DFT results

We ran r2SCAN on MgAu2Sn3Bi3 [R3m] and found that its modulus of rigidity (G) is 11 GPa and its elastic modulus (E) is 30 GPa.
We ran r2SCAN on ZnSn₂Sb₂ [P-3m1] and found that its modulus of rigidity (G) is 14 GPa and its elastic modulus (E) is 38 GPa.
When LiGaH4 [C2221] is calculated with r2SCAN, the modulus of rigidity (G) is 3.8 GPa and the elastic modulus (E) is 9 GPa.
We ran r2SCAN on Pd₅TlAs [P4/mmm] and found that its modulus of rigidity (G) is 53 GPa and its elastic modulus (E) is 142 GPa.
We ran r²SCAN+rVV10 on CsNbBr6 [C2/c] and found that its modulus of rigidity (G) is 9 GPa and its elastic modulus (E) is 22 GPa.
We ran r2SCAN on Eu₂NiCuAs₂ [Imm2] and found that its modulus of rigidity (G) is 43 GPa and its elastic modulus (E) is 109 GPa.
When SrV2O6 [C2/m] is calculated with r²SCAN+rVV10, the modulus of rigidity (G) is 21 GPa and the elastic modulus (E) is 53 GPa.
We ran r2SCAN on Be₂B₆N₇ [R-3m] and found that its modulus of rigidity (G) is 297 GPa and its elastic modulus (E) is 682 GPa.
When TlLuZr3S8 [R-3m] is calculated with r²SCAN+rVV10, the modulus of rigidity (G) is 20 GPa and the elastic modulus (E) is 49 GPa.
When CaAl₃ [Pm-3m] (no spin) is calculated with r2SCAN, the modulus of rigidity (G) is 61 GPa and the elastic modulus (E) is 138 GPa.
We ran PBE on MnCr₂CN₂ [P3m1] and found that its modulus of rigidity (G) is 225 GPa and its elastic modulus (E) is 558 GPa.
In experiments on TiNi (phase not stated), the shear modulus is 27 GPa (parent (austenite) phase). In experiments on TiNi (phase not stated), the Young's modulus is 82 GPa (shape memory alloy, 49-51 at.% Ni). When B33 TiNi [Cmcm] is calculated with PBE, the modulus of rigidity (G) is 41 GPa and the elastic modulus (E) is 112 GPa.
We ran r2SCAN on LaCoBeSi₂ [I-4m2] and found that its modulus of rigidity (G) is 77 GPa and its elastic modulus (E) is 188 GPa.
We ran r2SCAN on ScAuIn [P-62m] (no spin) and found that its modulus of rigidity (G) is 55 GPa and its elastic modulus (E) is 140 GPa.
When Mo₅O₁₄Cl₂ [Pc] is calculated with r²SCAN+rVV10, the modulus of rigidity (G) is 25 GPa and the elastic modulus (E) is 57 GPa.
When TiCuAl [Cmcm] is calculated with PBE, the modulus of rigidity (G) is 80.4 GPa and the elastic modulus (E) is 198 GPa.
When ScV₂B₆ [R-3m] is calculated with r2SCAN, the modulus of rigidity (G) is 239 GPa and the elastic modulus (E) is 546 GPa.
When hexagonal magnesium boron nitride is calculated with PBE, the modulus of rigidity (G) is 39 GPa and the elastic modulus (E) is 103 GPa.
We ran r2SCAN on CsPb₂F₆ [Fm-3m] and found that its modulus of rigidity (G) is 21 GPa and its elastic modulus (E) is 56 GPa.
When MnGe₂ [I4/mcm] is calculated with r2SCAN, the modulus of rigidity (G) is 65.7 GPa and the elastic modulus (E) is 158 GPa.
We ran r2SCAN on NbCoZnAl4 [P4/mmm] (no spin) and found that its modulus of rigidity (G) is 91 GPa and its elastic modulus (E) is 223 GPa.
When Li2PdGeO4 [P4/nmm] (no spin) is calculated with r2SCAN, the modulus of rigidity (G) is 39 GPa and the elastic modulus (E) is 101 GPa.
We ran PBE on Ni₂AsSe [P-6m2] and found that its modulus of rigidity (G) is 39 GPa and its elastic modulus (E) is 106 GPa.
When YReIr [Imma] (no spin) is calculated with r2SCAN, the modulus of rigidity (G) is 67 GPa and the elastic modulus (E) is 183 GPa.
We ran r2SCAN on LiHgIr₂Te₄ [P-3m1] and found that its modulus of rigidity (G) is 15 GPa and its elastic modulus (E) is 41 GPa.
When KLu(SO₄)₂ [R-3] is calculated with r2SCAN, the modulus of rigidity (G) is 19.4 GPa and the elastic modulus (E) is 44 GPa.
When NdTcB₂O₈ [P-1] (no spin) is calculated with r²SCAN+rVV10, the modulus of rigidity (G) is 19.7 GPa and the elastic modulus (E) is 47.9 GPa.
We ran PBE on niobium diantimonide [C2/m] and found that its modulus of rigidity (G) is 69 GPa and its elastic modulus (E) is 168 GPa.
When Cs₂AgVS₄ [Fddd] is calculated with r²SCAN+rVV10, the modulus of rigidity (G) is 7 GPa and the elastic modulus (E) is 19 GPa.
We ran r2SCAN on NaLi₂LaBi₂ [P-3m1] and found that its modulus of rigidity (G) is 29.8 GPa and its elastic modulus (E) is 70.3 GPa.
We ran r2SCAN on sodium hexafluoroantimonate [Fm-3m] and found that its modulus of rigidity (G) is 11 GPa and its elastic modulus (E) is 28 GPa.
We ran r2SCAN on Gd₂Rh₄CdPb [P4/mmm] and found that its modulus of rigidity (G) is 41 GPa and its elastic modulus (E) is 112 GPa.